| crystal | system | theory | Cl-Al bond distance [angstrom] | Cl–Ru bond length to the surface [angstrom] | z − z(top heavy atom of the adsorbate-free surface) [angstrom] |
|---|---|---|---|---|---|
| O(2×2)/Ru(0001) surface with hcp-site O at 1/4 ML coverage | Cl atom (bonded to Al, and to Ru of the surface; one of 2 alike) of intact adsorbed AlMeCl2, surface concentration Γ = 0.99 nm⁻² | r²SCAN+rVV10 | 2.27 | 2.65 | 1.4 |